Calculated properties

- GaAlNP (Pmm2), neutral P vacancy, 32-atom cell, from the pure elements: PBEsol ΔEf 1.28 eV
- monoclinic SnGe2SiO8 (P2, monoclinic), neutral O vacancy defect (site 3 of 4), 24-atom cell, from the pure elements: PBEsol ΔEf 3.61 eV
- tetragonal Cu2BaSe2 (I4/mmm, tetragonal), neutral Se vacancy defect, 25-atom cell, from the pure elements: PET-MAD-S 1.6+D3(BJ) (machine-learned potential) ΔEf 3.19 eV
- tetragonal AlInCu2Se4 (I-4, tetragonal), neutral native Al interstitial, 32-atom cell, from the pure elements: PBEsol ΔEf 2.31 eV
- monoclinic Ge3SiO8 (C2, monoclinic), neutral Ge vacancy defect (site 2 of 2), 24-atom cell, from the pure elements: r2SCAN ΔEf 9.22 eV
- hexagonal TaWS4 (P-6m2, hexagonal), neutral W vacancy defect, 24-atom cell, from the pure elements: PBE+D3(BJ) ΔEf 6.33 eV
- Mg4SSe2Te (Cm), neutral Li interstitial, 32-atom cell, from the pure elements: MACE-MPA-0 (machine-learned potential) ΔEf -0.21 eV
- C49 hafnium digermanide, neutral B in an interstitial position, 30-atom cell, Hf-rich: PBEsol ΔEf 2.44 eV
- HfTaTe4 (P-3m1), neutral Hf vacancy, 24-atom cell, from the pure elements: PBE+D3(BJ) ΔEf 4.00 eV
- BiSb3Se4Te2, neutral Bi-on-Se antisite (site 2 of 4) in a sheet, 20-atom cell, from the pure elements: PBEsol ΔEf 1.02 eV
- HfTiCO (R3m), neutral Hf vacancy, 28-atom cell, from the pure elements: PET-OMat-S (machine-learned potential) ΔEf 2.71 eV
- trigonal MgGeN2 (magnesium germanium nitride) (P3m1, trigonal), neutral Ge-on-Mg antisite, 36-atom cell, from the pure elements: r2SCAN+D3(BJ) (remark: doubtful: it includes the strain energy of another functional's geometry) ΔEf 2.87 eV
- orthorhombic ZrHf3O8 (Amm2, orthorhombic), neutral native Hf interstitial, 24-atom cell, from the pure elements: RPBE (remark: doubtful: it includes the strain energy of another functional's geometry) ΔEf 5.45 eV
- wurtzite zinc telluride, neutral Zn vacancy defect, 36-atom cell, Zn-rich: PBE ΔEf 2.22 eV
- PdSeO3 (palladium selenite), neutral Se vacancy defect in a sheet, 20-atom cell, from the pure elements: PBE ΔEf 3.20 eV
- rhombohedral HfCaAs2 (R-3m, rhombohedral), neutral Hf vacancy defect, under -0.5% of biaxial strain in the (0001) plane ({111} on the underlying cubic axes), 28-atom cell, from the pure elements: PBE ΔEf 5.43 eV